Calculated properties

Compound	Symmetry	Case	Method	Remark	Result
bare monoclinic ZrO2(-111)	-	F atom (bonded to Zr of the surface) of the adsorbed product of the step WF5* → WF4* + F* (earlier: WF6 dissociates at its bond to F), coverage 0.75 per nm²	HSE06 ΔSCF on r2SCAN+rVV10 geometries	not checked against measurements; the product may have lower forms	F 1s XPS chemical shift referenced to the F atom bonded to W in the free WF6 molecule -4.80 eV
COH on the (100) surface of rhodium	-	-	RPBE//rev-vdW-DF2	the same calculation in rev-vdW-DF2 missed its lab check	formation energy taking CH4(g), H2O(g) and H2(g) as reference states 1.42 eV
single In atom adsorbed on clean AlN(10-10)	-	-	DFT (PBEsol)	the same calculation in r2SCAN+rVV10 missed its lab check on barriers	ΔE_hop, easy direction 0.081 eV; E_a for hopping along the second-fastest diffusion direction 0.795 eV
thermal atomic layer deposition of Mo5Si3 from MoF5 followed by SiH2Cl2 on the Si-terminated Mo5Si3(110) surface	-	doses: 10 Pa for 2 s then 100 Pa for 10 s, with 5 s purges	a mean-field microkinetic model on RPBE//rev-vdW-DF2 (worse than guessing on published processes)	this model missed its lab check; growth from the precursor alone may be false; some by-products' volatility is assumed; saturation is unsure, as dense layers rebuild the surface; etching; that may be false, as this functional puts deposition too far uphill	net growth per cycle of molybdenum at a deposition temperature of 400 °C -0.16 atoms/nm²; net growth per cycle of silicon at a deposition temperature of 400 °C -0.095 atoms/nm²
CH3 at Si-terminated MoSi2(112) (tetragonal polymorph) precovered by 1.8 C6H6 per nm²	-	slab area 1.65 × 10⁻¹⁴ cm² per cell	r2SCAN+rVV10//rev-vdW-DF2	the same calculation in rev-vdW-DF2 missed its lab check on clean surfaces; an adsorbed state may be short-lived; the clean surface's cell may differ in width	change in E_ads with respect to the pristine surface (positive = less strongly bound) 0.32 eV
Hf(HF)NF2 adsorbed on Hf/N-terminated HfN(100)	-	-	optB88-vdW//rev-vdW-DF2	the same calculation in rev-vdW-DF2 missed its lab check	ΔE_form (ref. Hf(s), HF(g), NH3(g), H2(g)) -6.38 eV
hexagonal TaN	P-6m2	interstitial S diffusion, S on the N site with that atom kicked out in the ground state, along the fastest diffusion direction, in the (001) plane	RPBE + harmonic transition-state theory on rescaled r2SCAN geometries and vibrations	not checked against measurements; the small cell strains the interstitial, raising its energy; the small cell strains the saddle, raising its energy; a lower path may have been missed; most of the impurity would be trapped at vacancies, so a measured diffusivity would be lower	log10 of the diffusion coefficient in m²/s at 100 °C -66.7; log10 of the diffusion coefficient in m²/s at 400 °C -40.0; log10 of the diffusion coefficient in m²/s at 800 °C -27.7; diffusion E_a (local Arrhenius slope, 400 °C) 4.44 eV; common logarithm of the diffusion frequency factor D₀ in m²/s at 400 °C -6.8
amorphous gallium zinc oxide with an atomic Ga:Zn ratio of 1:2	-	O atom (bonded to 1 Ga and 2 Zn; 3.05 Å from the defect) at an O vacancy holding one H (charge +1; as H on metal; the missing O was bonded to 1 Ga and 2 Zn; nearest metals Ga at 1.8 Å, Zn at 1.9 Å, Zn at 2.6 Å, Zn at 3.4 Å and Ga at 3.4 Å)	LAK on r2SCAN geometries	such values missed their lab check; a learned potential made the glass	¹⁷O quadrupolar coupling constant C_Q -3.88 MHz
diffusion of the pair of substitutional S and a vacancy on Ni sites along the Σ5 (210)[001] symmetric tilt grain boundary in CsCl-type NiAl	-	-	r2SCAN meta-GGA	not checked against measurements; a path might leave an antisite behind; may depend on the cell's width; a lower path may exist	diffusion barrier along [001] 1.34 eV; lowest-direction migration energy relative to bulk -1.54 eV; migration barrier in the easiest direction minus the bulk's, plus the segregation energy -3.32 eV
product complex of the gas-phase silylation TaCp(CO)4 + SiH4 → Ta(SiH3)(CO)4 + CpH	-	calculated as a singlet	r2SCAN-D4//ωB97X-D3(BJ)	not checked against measurements	relative enthalpy at 298 K (vs. separated reactants) 109.4 kJ/mol
interstitial C near the interface of SiO2 on 4H-SiC(11-20)	-	0.7 Å into the amorphous SiO2 from interface 2, bonded to 1 C + 1 O at charge +2, bonded to 1 C + 1 O + 1 Si at charge -2	TASK	one site in one model; one charge is only metastable; the same calculation in HSE06 missed its lab check	ε(0/-1) − E_VBM, 4H-SiC 3.18 eV; ε(-1/-2) − E_VBM, 4H-SiC 3.92 eV
pristine C54 TiSi2(001)	-	C atom (bonded to 2 F, and to 2 Si and 2 Ti of the surface) of intact adsorbed CF2, surface coverage 0.64 nm⁻²	r2SCAN on r2SCAN+rVV10 geometries	the thin slab distorts; the surface is metastable, as it has a lower form; at best metastable, as a reacted form is lower	atoms-in-molecules (AIM) charge on C in the ground state -0.36 e; Bader atomic charge q(C) in the core-hole final state, hole charge counted -0.64 e; screening electrons gained by the adsorbate with the core hole (Bader count, which overstates charge transfer) 0.81
HfO2(001) (monoclinic, clean surface)	-	surface Hf atom (bonded to 4 O, and to O of the adsorbate; 0.9 Å below the adsorbate-free surface's top heavy atom) beside reacted Si(OEt)4 (split into C6H15O3Si (on Hf and O) and C2H5O (on Hf)), surface coverage 0.95 nm⁻²	r2SCAN+rVV10	the surface is metastable, as it has a lower form; other products may be lower	Hf-O bond length (min) 1.90 Å; maximum Hf–O bond length 2.08 Å; bond length between surface Hf and adsorbate O 2.26 Å
dissociation of adsorbed HCOOH to adsorbed HCO and OH on the Mo(321) surface with CH2CHCH2 preadsorbed at a coverage of 2.7 nm⁻²	-	slab area 1.11 × 10⁻¹⁴ cm² per cell	harmonic transition-state theory on optB88-vdW//rev-vdW-DF2	the same calculation in rev-vdW-DF2 missed its lab check on clean surfaces' barriers; any barrier to entering the layer is left out	log10(reaction probability per collision from the gas) at 300 °C, site blocking by the layer ignored 0.0
the first transition state in the aqueous cleavage of the Zr-O bond of Zr(OH)3-OZr(OH)3 (a cluster model of ZrO2) by H2SO4	-	3 further explicit waters, etchant at 1 mol/L, its parts already together, a path on which the metal first binds the new group; at this point: Zr-O forms	B3LYP-D4/C-PCM	-	Zr–O distance to the leaving group 1.933 Å; entering group–reaction centre–leaving group angle 81 °
tetragonal Ti2N	P4_2/mnm	vacancy-mediated Nb diffusion, occupying the Ti lattice site, associated with a missing Ti atom	r2SCAN meta-GGA	-	local magnetic moment on Nb in the most stable configuration 0 μ_B; ground-state relaxation volume -1.0 Å^3; closest Nb-N contact in the lowest-energy structure 2.12 Å
Ru(0001) with a quarter monolayer of atomic oxygen adsorbed at hcp hollows in a (2×2) arrangement	-	Zn atom (in C2H5Zn; bonded to C, and to 3 Ru of the surface) of reacted ZnEt2 (split into C2H5Zn (on Ru) and C2H5 (on Ru)), surface coverage 0.57 nm⁻²	r2SCAN ΔSCF on r2SCAN+rVV10 geometries	not checked against measurements; other products may be lower	work-function-corrected Zn 2p3/2 core-level shift relative to Zn bonded to 2 C in gaseous ZnEt2 (adsorbate-free surface Φ added) -2.06 eV; initial-state part of the Zn 2p3/2 shift (relative to Zn bonded to 2 C in gaseous ZnEt2, after adding the adsorbate-free surface's work function) 0.96 eV; final-state (screening) part of the Zn 2p3/2 shift (relative to Zn bonded to 2 C in gaseous ZnEt2, after adding the adsorbate-free surface's work function) -3.02 eV
gas-phase reaction Si(OCH3)3(CH2CH2CH3) + Si(OH)(OSiH3)3 → Si(OH)(OCH3)2(CH2CH2CH3) + Si(OCH3)(OSiH3)3	-	second reactant: a molecular model of a lone silanol; surface modeled: silica	r2SCAN-D4//ωB97X-D3(BJ)	not checked against measurements; one step's saddle wasn't found in DFT	singlet TS enthalpy at 298 K with respect to the isolated reactants (step 1 of 2) 53.9 kJ/mol
amorphous mixed oxide of indium, gallium and zinc in the atomic proportions 1:3:2	-	Zn atom (bonded to 4 O; 3.91 Å from the defect) at interstitial H (charge -1; as H on metal; nearest metals In at 1.8 Å, In at 2.3 Å, Ga at 2.4 Å, Ga at 2.7 Å and Ga at 3.1 Å)	r2SCAN meta-GGA	such values missed their lab check; a learned potential made the glass; usually not the lowest form at this charge; includes a lasting rearrangement of the glass; the sign means little, as η is near 1	C_Q (e²qQ/h) of ⁶⁷Zn -23.8 MHz; electric field gradient asymmetry parameter 0.93
subsurface H interstitial in Cu(111)	-	2.0 H atoms/nm², lowest-energy site 2.15–4.3 Å below the surface	r2SCAN+rVV10 on rescaled rev-vdW-DF2 geometries	-	H solution energy relative to half a gas-phase H2 molecule (negative if exothermic) 0.45 eV
polar orthorhombic HfO2 (space group 29) with cation-site Y at 6.25% and compensating O vacancies on 1.56% of the O sublattice	-	(111) film with ε_xx = ε_yy = -1% in the film plane, one Hf30Y2O63 SQS supercell, homogeneous reversal via space group Pbcm, O atoms traversing the cation planes	HSE06 on r2SCAN+rVV10 geometries	-	theoretical band gap (at the transition state) 4.84 eV
RuSi	Pm-3m	Re migration by the vacancy mechanism, on Ru's site, paired with a vacancy of Ru	optB86b-vdW on r2SCAN geometries	the same calculation in r2SCAN missed its lab check	diffusion activation energy at constant vacancy concentration 4.28 eV
Al(111) (clean surface)	-	ordered monolayer of the alkyne C20H38 (R-C≡CH → RCC* + ½ H2, R = octadecyl)	rev-vdW-DF2	this kind of calculation missed its lab check	surface coverage that minimizes the energy per molecule (out of 3.63, 4.15 and 4.84) 4.15 molecules/nm²
amorphous mixed oxide of indium, gallium and zinc in the atomic proportions 2:3:1	-	O atom (bonded to 1 In, 1 Ga and 1 Zn; 2.83 Å from the defect) at an O vacancy holding one H (charge +1; as H on metal; the missing O was bonded to 2 In and 1 Ga; nearest metals Ga at 1.9 Å, In at 1.9 Å, In at 2.5 Å, Ga at 2.9 Å and Zn at 3.0 Å)	r2SCAN meta-GGA	not checked against measurements; a learned potential made the glass; without the cell's charged background, about 0.2 eV higher per unit of positive charge; with the core hole its sign may differ	initial-state chemical shift of the O 1s binding energy from its mean in the defect-free film -0.08 eV; initial-state O 1s core-level binding energy shift relative to the same atom in the defect-free structure 0.27 eV
an O vacancy near the interface of orthorhombic HfO2(100) on amorphous SiO2	-	0.3 Å into the orthorhombic HfO2 from interface 1, at a site bonded to 2 Hf + 1 Si, Fermi level at the VBM of orthorhombic HfO2, against O2 molecules	HSE06 hybrid DFT	one site in one model; not checked against measurements	ΔE_f, charge state +2 -2.11 eV; ΔE_f, charge state 0 5.43 eV; ΔE_f, charge state -1 10.47 eV; ΔE_f, charge state -2 15.61 eV
aqueous [Sn(C2O4)2(H2O)2]	-	octahedral, singlet, ligand bound by 4 carboxyl O; ligand, in any protonation state: oxalate	ωB97M-V/SMD//B3LYP-D4 with 12 explicit outer waters	-	Σq_IAO(outer H2O) 0.37 e
amorphous Al2O3 surface with an F coverage of 7.2 nm⁻²	-	ligand transfer F* + AlCl2(CH3) → Cl* + AlFCl(CH3), which hands Cl to a top Al atom (originally bonded to 2 O and 2 F), periodic surface cell, 1.11 nm² in area	rev-vdW-DF2//r2SCAN+rVV10	not checked against measurements; one patch of a glass that a learned potential made; the surface is metastable, as it has a lower form	adsorption energy before reaction (negative if bound) -1.66 eV; ΔE_rxn (separated reactants → separated products) -0.02 eV; reaction energy from the separated reactants to the adsorbed products, before desorption -1.25 eV; energy to desorb the gaseous product 1.24 eV
SiH2I2 on Si-terminated Mo3Si(110) with 3.0 preadsorbed CO per nm²	-	slab area 1.35 × 10⁻¹⁴ cm² per cell	optB88-vdW//rev-vdW-DF2	the same calculation in rev-vdW-DF2 missed its lab check on clean surfaces; it may split as it lands; an adsorbed state may be short-lived	change in E_ads with respect to the pristine surface (positive = less strongly bound) 0.05 eV
β-Si3N4	P6_3/m	vanadium dopant on a Si site, charge 0, spin 1/2, about Cs symmetry, nucleus: N with 3 Si at 1.73 to 1.74 Å, 4.22 Å from the atom with the most spin, mean of 2 alike	r2SCAN on HSE06 geometries	-	¹⁴N NQCC -2.26 MHz; spin-up minus spin-down electron count in the atom's Voronoi cell 0.001 electrons
amorphous Ga2O3	-	O atom (bonded to 3 Ga at 1.90 to 1.98 Å), defect-free, quenched sample 8	LAK on r2SCAN geometries	such values missed their lab check; a learned potential made the glass	¹⁷O quadrupolar coupling constant C_Q 5.30 MHz
amorphous indium zinc oxide with an atomic In:Zn ratio of 2:1	-	O atom (bonded to 4 Zn; 2.84 Å from the defect) at an O vacancy holding one H (charge +1; as H on metal; the missing O was bonded to 3 In and 1 Zn; nearest metals In at 2.0 Å, Zn at 2.2 Å, In at 2.2 Å, In at 2.7 Å and Zn at 3.3 Å)	LAK on r2SCAN geometries	such values missed their lab check; a learned potential made the glass	¹⁷O quadrupolar coupling constant C_Q 2.30 MHz
Si-substituted diamond (Fd-3m, Si/(Si+C) = 0.781%, Si content 1.4×10²¹ cm⁻³)	-	periodic charge-neutral doping, pristine r2SCAN lattice constants	r2SCAN meta-GGA	-	average linear lattice strain if the cell were allowed to relax 0.422 %; (Δa/a)/N_dopant 3.04 Å^3